Q: What does hybrid DFT (HSE06) give for orthorhombic Ta2O3Cl3 [Pmmm]?
A: The theoretical band gap Eg is 1.72 eV.

Task: estimate the r²SCAN+U result for Co2FeAu3O6 [C2/m].
Answer: incompressibility 183 GPa

Task: estimate the DFT (r2SCAN) result for orthorhombic ZrSc3C3O [Pmmm].
Answer: V/N 12.4 Å³/atom

Task: estimate the anisotropic Eliashberg theory in PBEsol result for NaCl-type HoS.
Answer: superconducting transition temperature from anisotropic Eliashberg theory 2.5 K